Computed values

Compound & System & Theory & Remark & Result \\
\hline
Ru(0001) with a quarter monolayer of atomic oxygen adsorbed at hcp hollows in a (2×2) arrangement & C atom (bonded to 3 C and Ru; one of 3 alike) of intact adsorbed (2,4-dimethylpentadienyl)(ethylcyclopentadienyl)ruthenium, adsorbed at an areal density of 0.99/nm² & PBEsol ΔSCF on r²SCAN+rVV10 geometries & not checked against measurements & core-level C 1s binding-energy shift (relative to C bonded to 3 C and Ru in gaseous Ru(EtCp)(dmpd), 1.42, 1.43, 1.50 and 2.23 Å from its heavy neighbours, after adding the adsorbate-free surface's work function) 0.38 eV \\
α-cristobalite SiO2(101) with 4.9 single silanols per nm² & C atom (in C6H16MoN3; bonded to 3 H and C; one of 3 alike) of the adsorbed product of the step O-Mo(NtBu)2(NMe2)* → O-Mo(NtBu)(NMe2)(NH)* + Me2C=CH2 (earlier: Mo(NtBu)2(NMe2)2 binds at O-H and loses NMe2 as HNMe2), coverage 0.61 per nm² & HSE06 ΔSCF on r²SCAN+rVV10 geometries & not checked against measurements; the product may have lower forms & core-level C 1s binding-energy shift (relative to C bonded to 3 H and C in gaseous Mo(NtBu)2(NMe2)2) 0.45 eV \\
uncovered (110) face of molybdenum & C atom (bonded to 3 F and C) of intact adsorbed CF3COOH, adsorbed at an areal density of 0.89/nm² & RPBE ΔSCF on r²SCAN+rVV10 geometries & not checked against measurements & core-level C 1s binding-energy shift (relative to C bonded to 3 F and C in gaseous CF3COOH, after adding the adsorbate-free surface's work function) -2.90 eV \\
hydroxylated monoclinic HfO2(-111), with 2.3 terminal OH and 2.3 bridging OH per nm² & C atom (in C3H9Si; bonded to 3 H and Si; one of 3 alike) of reacted SiMe3(OMe) (split into C3H9Si (on O) and CH3O (on Hf)), coverage 0.76 per nm² & HSE06 ΔSCF on r²SCAN+rVV10 geometries & not checked against measurements; other products may be lower & core-level C 1s binding-energy shift (relative to C bonded to 3 H and Si in gaseous SiMe3(OMe)) -0.44 eV \\